Computed values

hexagonal boron nitride, O–O defect pair (O_N–O_N), at the measured lattice, charge +1, spin 1/2, about Cs symmetry, nucleus: B with 1 N at 1.46 Å and 2 O at 1.56 Å, with the most spin; HSE06 hybrid DFT; ¹¹B nuclear quadrupole coupling eQV_zz/h: -2.69 MHz; EFG asymmetry parameter η: 0.66; ∫(ρ↑ − ρ↓) dV over the atom's Voronoi cell: 0.681 electrons; local s-channel spin population (PAW-sphere projection): 0.107 electrons; l = 1 component of the spin population in the atom's PAW sphere: 0.278 electrons